r²SCAN+rVV10 run on parallel bilayer of CdI2-type ZnBr2 on SnS2 midway between AbC AbC and AbC BcA stacking, bottom-up stacking notation, uppercase anions, strained into a commensurate 1×1 cell (remark: not checked against measurements) finished: stacking energy relative to AbC AbC = 13.59 meV per unit cell, vertical separation between the closest atomic planes of neighboring layers = 3.317 angstrom, ΔV (top vacuum − bottom vacuum) = 75.6 mV
r²SCAN+rVV10 run on bilayer of ZrSSe (S-Zr-Se from the bottom) on SnS2 in AbC CaB stacking, bottom-up stacking notation, uppercase anions, strained into a commensurate 1×1 cell (remark: not checked against measurements) finished: stacking energy relative to AbC AbC = 76.19 meV per unit cell, vertical separation between the closest atomic planes of neighboring layers = 3.657 angstrom, ΔV (top vacuum − bottom vacuum) = -142.7 mV
optB86b-vdW run on a bilayer of HfSSe (S-Hf-Se from the bottom) on ZrS2 midway between AbC AbC and AbC BcA stacking, sites lettered from the bottom, anions in capitals, strained to a common lattice (remark: not checked against measurements; sensitive to the choice of valence shells) finished: stacking energy relative to AbC AbC = 26.07 meV per unit cell, vertical separation between the closest atomic planes of neighboring layers = 3.090 angstrom
r²SCAN+rVV10 run on parallel bilayer of MgCl2 on SnS2 with its upper layer shifted 1/6 of the cell's long diagonal from AbC CaB stacking, sites lettered from the bottom, anions upper-case, strained to a shared lattice, AbC AbC at 1/3 (remark: not checked against measurements) finished: stacking energy relative to AbC AbC = 33.37 meV per unit cell, vertical separation between the closest atomic planes of neighboring layers = 3.489 angstrom, ΔV (top vacuum − bottom vacuum) = 53.6 mV